Calculations on the gas-phase reaction Y(OMe)3 → YH(OMe)2 + HCHO with PBE0-D3(BJ) (remark: not checked against measurements; the saddle lies below the separated products) yield an activation entropy at 298 K and 1 bar (one step) of -2 J/(mol K).
Calculations on the gas-phase abstraction Pt(MeCp)(CH3)3 + CF3 → Pt(cyclo[C(CH2)CHCHCHCH])(CH3)3 + CHF3 with ωB97X-D3(BJ) yield an activation entropy at 298 K and 1 bar (from separated reactants, doublet path) of -153.0 J/(mol K) and a zero-point contribution to the activation enthalpy (from separated reactants, doublet path) of -11.4 kJ/mol.
Calculations on the gas-phase addition pathway from MoOCl4 + HF to Mo(OH)Cl4F with ωB97X-D3(BJ) yield an activation entropy at 298 K and 1 bar (from separated reactants, singlet path) of -142.3 J/(mol K) and a zero-point contribution to the activation enthalpy (from separated reactants, singlet path) of 1.1 kJ/mol.
Calculations on the protolytic elimination of H2 from SiHCl3 + PH3 to form PH2SiCl3 in the gas phase with ωB97X-D3(BJ) yield an activation entropy at 298 K and 1 bar (from separated reactants, singlet path) of -145.3 J/(mol K) and a zero-point contribution to the activation enthalpy (from separated reactants, singlet path) of -3.3 kJ/mol.
With ωB97X-D3(BJ), we obtain for the formation of RhH(CH2CHCH2)(SH)(CO)2 from Rh(CH2CHCH2)(CO)2 and H2S by gas-phase oxidative addition an activation entropy at 298 K and 1 bar (from separated reactants, singlet path) of -150.3 J/(mol K) and a zero-point contribution to the activation enthalpy (from separated reactants, singlet path) of 2.2 kJ/mol.
Calculations on the vapor-phase ligand metathesis of Sn(C2H5)Cl3 with Zn(C2H5)2 giving Sn(C2H5)2Cl2 and Zn(C2H5)Cl with ωB97X-D3(BJ) yield an activation entropy at 298 K and 1 bar (from separated reactants, singlet path) of -204.2 J/(mol K) and a zero-point contribution to the activation enthalpy (from separated reactants, singlet path) of 3.4 kJ/mol.
With ωB97X-D3(BJ), we obtain for the gas-phase addition pathway from MoO2Cl2 + HF to MoO(OH)Cl2F an activation entropy at 298 K and 1 bar (from separated reactants, singlet path) of -143.4 J/(mol K) and a zero-point contribution to the activation enthalpy (from separated reactants, singlet path) of 0.7 kJ/mol.
Calculations on the gas-phase protolysis Pt(CH2CHCH2)2 + CH3C(O)OH → Pt(CH2CHCH2)(CH3C(O)O) + CH3CHCH2 with ωB97X-D3(BJ) yield an activation entropy at 298 K and 1 bar (from separated reactants, singlet path) of -167.3 J/(mol K) and a zero-point contribution to the activation enthalpy (from separated reactants, singlet path) of -10.5 kJ/mol.
With ωB97X-D3(BJ), we obtain for the gas-phase protolysis Ti(N(CH3)2)2Cl2 + HI → Ti(N(CH3)2)2ClI + HCl an activation entropy at 298 K and 1 bar (from separated reactants, singlet path) of -158.2 J/(mol K) and a zero-point contribution to the activation enthalpy (from separated reactants, singlet path) of -2.1 kJ/mol.
With ωB97X-D3(BJ), we obtain for the gas-phase protolysis Pt(CH3)3Cp + PH3 → Pt(CH3)2(PH2)Cp + CH4 an activation entropy at 298 K and 1 bar (from separated reactants, singlet path) of -159.0 J/(mol K) and a zero-point contribution to the activation enthalpy (from separated reactants, singlet path) of 0.0 kJ/mol.
Calculations on the gas-phase oxidative addition IrCp + CH3OH → IrH(CH3O)Cp with ωB97X-D3(BJ) yield an activation entropy at 298 K and 1 bar (from separated reactants, triplet path) of -169.2 J/(mol K) and a zero-point contribution to the activation enthalpy (from separated reactants, triplet path) of -6.4 kJ/mol.
Calculations on the protolytic elimination of H2 from SiHI2OCH3 + CH3OH to form SiI2(OCH3)2 in the gas phase with ωB97X-D3(BJ) yield an activation entropy at 298 K and 1 bar (from separated reactants, singlet path) of -171.8 J/(mol K) and a zero-point contribution to the activation enthalpy (from separated reactants, singlet path) of -5.6 kJ/mol.